Compound & Space group & System & Method & Remark & Formation energy [eV per atom] \\
\hline
Lu₂Ti₁.₈Sn₀.₂O₇ & No. 227 & configurationally random alloy & r2SCAN meta-GGA & The cell didn't keep the structure that is given, since the atoms of one kind of site moved 0.20 Å together, so its values are those of a distorted form & -3.52 \\